| Compound | Case | Method | Remark | ¹⁷O C_Q [MHz] |
|---|---|---|---|---|
| amorphous InGaZnO4 | O atom (bonded to 2 In, 1 Ga and 1 Zn; to 3 In, 1 Ga and 1 Zn without the defect; 2.33 Å from the defect) at an O vacancy (charge +2; the missing O was bonded to 3 In and 1 Ga; nearest metals Ga at 2.1 Å, In at 2.3 Å, In at 2.4 Å, In at 2.5 Å and Zn at 3.1 Å) | HSE06 on r2SCAN geometries | such values missed their lab check; a learned potential made the glass; includes a lasting rearrangement of the glass | -1.88 |